HfZr2TiO8 in C2/m by DFT (PBEsol) -> ΔHf -3.42 eV/atom
MgPtTiO4 in Imma by MACE-MPA-0 (machine-learned potential) -> atomic volume 12.1 Å3/atom
Cd6Te5Se in P31m, +2.4% biaxial strain in the (0001) plane by SevenNet-l3i5 (machine-learned potential) -> E_strained − E_unstrained 7.646 meV/atom, average in-plane stress (σxx + σyy)/2 (tensile > 0) 1.405 GPa
Fe4Ni in R-3m by MEAM (force field) -> bulk modulus K 175 GPa [measured: Fe0.8Ni0.2 (alloy, ε (hcp), P63/mmc): bulk modulus 171.8 GPa (high-pressure phase, extrapolated to zero pressure, diamond-anvil XRD)]
ScTaO4 (scandium orthotantalate) in P-4m2 by DFT (PBE) -> atomic volume 10.8 Å3/atom
Al2AsSb in P-4m2, under biaxial strain of +2% in the (001) plane by GW (G0W0@PBE) -> computed band gap 0.94 eV
WMo in Cmmm, +0.8% biaxial strain in the (100) plane by DFT (PBEsol) (remark: without LO-TO splitting) -> maximum zone-center phonon frequency (no LO-TO splitting) 243 cm-1
MgSnGe2Sb4 in Cm by SCAN -> DOS within ~0.2 eV of EF 0.361 states/eV per atom
LaTaO4 in P2/c by DFT (PBE) -> ⟨d⟩ from the La site to its 8 NNs 2.528 Å
In2GaAlO6 in P-6m2, at the lattice parameters of Sc2GaAlO6 by RPBE (remark: doubtful) -> hole effective mass (harmonic mean over directions) 1.731 m_0
Al4O4TeSe in Cmmm by SevenNet-l3i5 (machine-learned potential) -> ΔHf -1.81 eV/atom
TiO2 (titania) in Fd-3m, under biaxial strain of -0.75% in the (110) plane by GFN1-xTB (tight binding) -> electron effective mass m* 1.74 m_0 [measured: unstrained TiO2 (anatase, I41/amd): electron mass 1 m_e (approximate)]
MgFe3Ge2O8 in C2/m by DFT (r2SCAN) -> max. atomic spin moment ms 3.620 μ_B
TaNb5As2P4 in Imm2, uniaxial strain ∥ [001]: -1% by DFT (PBEsol) -> longest Ta–neighbour distance in the first coordination sphere 2.542 Å, avg. transverse strain εT 0.266 %
CdIn2S4 (cadmium thioindate) in C2 by HSE06@PBE -> computed band gap 2.45 eV [measured: CdIn2S4 (spinel, Fd-3m): band gap 2.3 eV]
MnFeCo6 in P4/mmm, -1.6% uniaxial strain along [110] by DFT-LDA -> net spin moment 0.55 μB/atom